We ran ωB97M-V//ωB97X-D3(BJ) on gaseous SrMe (name: methylstrontium) and found that its strontium 5s content of the orbital vacated by vertical electron removal is 82 %, its carbon 2p content of the orbital vacated by vertical electron removal is 5 %, its share of the vertical-ionization hole orbital not accounted for by the isolated atoms' occupied shells is 10 % and its √⟨r²⟩ of the orbital emptied upon vertical ionization is 2.5 angstrom.